Computed values

1. methyl-terminated amorphous SiO$_{2}$ with residual OH (2.8 Si-CH$_{3}$ and 1.4 OH per nm²), a model of SiOCH, reaction OH* + PhPO3H2 → C6H6O3P* + H2O (PhPO3H2 = phenylphosphonic acid), A = 1.45 nm² per cell: r2SCAN+rVV10 (remark: this method missed its lab check on barriers; a higher saddle may lie on the way; one patch of a glass that a learned potential made; the slab may have a lower form) activation barrier from the adsorbed state 0.95 eV, transition-state energy relative to the separated reactants -0.48 eV
2. amorphous Si3N4 with 4.3 NH2 and 4.3 NH per nm², carrying the product of N-H* + Ru(cymene)(chd) → N-Ru(cymene)(chd·H)*, reaction Ru(cymene)(chd·H)* + H2 → Ru(chd·H)(H2)* + cymene (with the co-reactant's H-H bond parted), A = 1.16 nm² per cell: r2SCAN+rVV10 (remark: its edge-sharing tetrahedra may be unusually reactive; one patch of a glass that a learned potential made; the reference surface relaxed to a lower form; the slab has a lower form; the surface rearranged as it relaxed) r(Ru–H) for the bond formed, product structure 1.56 angstrom
3. pristine TiN(100), reaction AlH3(NMe3) → AlH3* + NMe3* (AlH3(NMe3) = trihydrido(trimethylamine)aluminium) at a full inhibitor layer of butanethiol (bound by BuSH → C4H9S* + ½ H2; 5.6 per nm²), A = 1.78 nm² per cell: r2SCAN+rVV10 (remark: not checked against measurements; from a constrained structure, not a true saddle; the inhibitors move aside, over an unknown barrier; the reference layer relaxed to a lower form) transition-state energy relative to the separated reactants 4.24 eV, activation barrier from the adsorbed state 4.51 eV, ΔE‡ shift of the TS level by the inhibitor (inhibited − uninhibited, best site on each) 5.73 eV
4. amorphous MoO$_{3}$ with an OH density of 4.1 nm⁻², as a model of native Mo oxide, reaction Ru(EtCp)(dmpd) → RuC14H20* (in which its Ru-C bond parts; Ru(EtCp)(dmpd) = (2,4-dimethylpentadienyl)(ethylcyclopentadienyl)ruthenium), A = 1.46 nm² per cell: HSE06-D3(BJ)//r2SCAN+rVV10 (remark: r2SCAN+rVV10 missed its lab check on barriers; a spin crossing wasn't calculated; an approximate top, which may be no true saddle; an electron probably moves on adsorption; its electronic state is in doubt; one patch of a glass that a learned potential made; the adsorbed molecule is an ion; the path was followed in a higher electronic state) activation barrier from the adsorbed state 1.23 eV
5. clean (110) facet of W, H2O adsorbed on a full inhibitor layer of butanethiol (bound by BuSH → C4H9S* + ½ H2; 6.1 per nm²), A = 1.48 nm² per cell: r2SCAN+rVV10 (remark: includes a rearrangement of the surface) shift in the slab cell's dipole moment caused by adsorption (positive end towards vacuum counted as positive) -0.13 e Å, adsorption-induced work function change 0.17 eV, ΔZPE for adsorption 0.09 eV, entropy change on adsorption (harmonic approximation, 250 °C, 1 bar) -147 J/(mol K)
6. amorphous HfO$_{2}$ with 6.7 OH/nm², reaction C2H5* + H2O → C2H6O + H* at a full inhibitor layer of iodoethane (bound by EtI → C2H5* + I*; 1.7 per nm²), A = 1.19 nm² per cell: r2SCAN+rVV10 (remark: one patch of a glass that a learned potential made) Bader atomic charge of the C atom taking part in the reaction, at the transition state 0.21 e
7. clean (111) facet of Cu, (cyclopentadienyl)trimethoxohafnium adsorbed on a full inhibitor layer of acetic acid (bound by AcOH → C2H3O2* + ½ H2; 6.7 per nm²), less one molecule per cell,, A = 1.48 nm² per cell: rev-vdW-DF2//r2SCAN+rVV10 (remark: not checked against measurements) molecular adsorption energy (negative if bound) -0.63 eV
8. clean (110) facet of Mo, reaction MoO2Cl2 → MoO2Cl* + Cl* at a full inhibitor layer of hexanethiol (bound by HexSH → C6H13S* + ½ H2; 5.9 per nm²), less one molecule per cell,, A = 1.54 nm² per cell: r2SCAN+rVV10 (remark: the inhibitors move aside, over an unknown barrier; the reference layer relaxed to a lower form) shorter reacting Mo–Cl bond distance at the saddle point 2.58 angstrom, transition-state Mo-Cl distance of the reacting pairs, longer of the two 3.21 angstrom, reacting molybdenum–molybdenum internuclear distance in the activated complex 2.80 angstrom
9. clean (0001) facet of Ru, tricarbonyl(trimethylenemethane)ruthenium adsorbed on a full inhibitor layer of butyltrihydroxysilane (bound by Si(nBu)(OH)3 → SiC4H11O3* + ½ H2; 5.1 per nm²), A = 1.57 nm² per cell: transition-state theory on optB88-vdW//r2SCAN+rVV10 (remark: not checked against measurements; with estimated vibrations) log10 of the molecular desorption rate constant in s⁻¹ at 150 °C 12.4
10. NH$_{2}$- and H-passivated Si(100)-(2×1) with one of each on every dimer and the NH$_{2}$ groups lined up on a single side of the row, reaction Si-H* + Hf(MeCp)2Me(OMe) → Si-Hf(MeCp)2(OMe)* + CH4 (Hf(MeCp)2Me(OMe) = methoxo(methyl)bis(methylcyclopentadienyl)hafnium), A = 1.18 nm² per cell: ωB97M-V//r2SCAN+rVV10 (remark: r2SCAN+rVV10 missed its lab check on barriers; crowded by its periodic images) activation barrier from the adsorbed state 1.83 eV
11. clean (111) facet of Pt, reaction MoO2Cl2 → MoO2Cl* + Cl* at a full inhibitor layer of butylphosphonic acid (bound by BuPO3H2 → PC4H10O3* + ½ H2; 4.8 per nm²), 1.67 nm² supercell, gas pressure 10 Pa: transition-state theory on rev-vdW-DF2//r2SCAN+rVV10 (remark: not checked against measurements; from a constrained structure, not a true saddle; the top may be a constrained point on the way into the layer; with estimated vibrations) log k (base 10, k in s⁻¹) for the surface reaction from the adsorbed state at 400 °C 0.9
12. Si$_{0.5}$Ge$_{0.5}$(100) surface in which each Si–Ge dimer has OH on Si and H on Ge, with the OH alternating between the two sides of the row, inhibitor layer of butanethiol (bound by BuSH → C4H9S* + H*, opening a bond of the surface), A = 1.22 nm² per cell: HSE06-D3(BJ)//r2SCAN+rVV10 (remark: r2SCAN+rVV10 missed its lab check on layers' densities and losses; this layer may not form) reaction energy per newly adsorbed molecule as the surface density rises from 0 to 0.8 molecules/nm² -0.98 eV